According to r²SCAN, Sr3Au4Al4 (Immm) has a crystal density of 7.86 g/cm3, a decomposition energy ΔEd (compound minus competing phases) of 14 meV/atom, a cohesive energy of the solid of 3.72 eV atom⁻¹ and a DOS at the Fermi level of 0.41 per eV per atom.

According to r²SCAN, Ce2PbC2 (C2/c) has a crystal density of 7.74 g/cm3, a decomposition energy ΔEd (compound minus competing phases) of -11 meV/atom, a cohesive energy of the solid of 5.67 eV atom⁻¹ and a DOS at the Fermi level of 0.87 per eV per atom.

At the r²SCAN level, Sc₃C₄ (P4/mnc, #128) shows a crystal density of 3.59 g/cm3, a decomposition energy ΔEd (compound minus competing phases) of -8 meV/atom, a cohesive energy of the solid of 6.63 eV atom⁻¹ and a DOS at the Fermi level of 0.19 per eV per atom.

According to r²SCAN, La2Sn2O7 (Fd-3m) has a crystal density of 6.75 g/cm3, a decomposition energy ΔEd (compound minus competing phases) of -94 meV/atom and a cohesive energy of the solid of 5.93 eV atom⁻¹.

According to r²SCAN, MnCu₄Te₄ (I4̄2m, #121) has a crystal density of 6.48 g/cm3, a decomposition energy ΔEd (compound minus competing phases) of 18 meV/atom, a cohesive energy of the solid of 3.28 eV atom⁻¹ and a DOS at the Fermi level of 0.47 per eV per atom.

At the r2SCAN+rVV10 level, TbAgGa2 (Pnma) shows a crystal density of 8.94 g/cm3, a decomposition energy ΔEd (compound minus competing phases) of 11 meV/atom and a DOS at the Fermi level of 0.09 per eV per atom.

At the r2SCAN+U level, MnNiCuO₄ (P4₁22, #91) shows a crystal density of 5.67 g/cm3 and a decomposition energy ΔEd (compound minus competing phases) of 42 meV/atom.

At the r²SCAN level, Al₂Pd₃Ba (P6/mmm, #191) shows a crystal density of 7.32 g/cm3, a decomposition energy ΔEd (compound minus competing phases) of 19 meV/atom, a cohesive energy of the solid of 4.39 eV atom⁻¹ and a DOS at the Fermi level of 0.26 per eV per atom.

According to r2SCAN+rVV10, MoNbSr₂O₆ (C2/m, #12) (no spin) has a crystal density of 6.01 g/cm3, a cohesive energy of the solid of 6.30 eV atom⁻¹ and a DOS at the Fermi level of 0.374 per eV per atom.

At the r2SCAN+rVV10 level, Bi₂PtSr₃ (Pnma, #62) shows a crystal density of 7.39 g/cm3, a cohesive energy of the solid of 3.86 eV atom⁻¹ and a DOS at the Fermi level of 0.03 per eV per atom.

In the lab, La2Ni7 (Ce2Ni7 type, P63/mmc) shows a density of 8.345 g/cm³ (single crystal, 293 K, X-ray density, single-crystal X-ray diffraction). According to r²SCAN, La2Ni7 (R-3m) has a crystal density of 8.67 g/cm3, a decomposition energy ΔEd (compound minus competing phases) of -1 meV/atom, a cohesive energy of the solid of 4.75 eV atom⁻¹ and a DOS at the Fermi level of 0.66 per eV per atom.

At the r²SCAN level, TlTc₂Ti₃ (P4/mmm, #123) shows a crystal density of 9.18 g/cm3, a decomposition energy ΔEd (compound minus competing phases) of -21 meV/atom, a cohesive energy of the solid of 5.18 eV atom⁻¹ and a DOS at the Fermi level of 0.56 per eV per atom.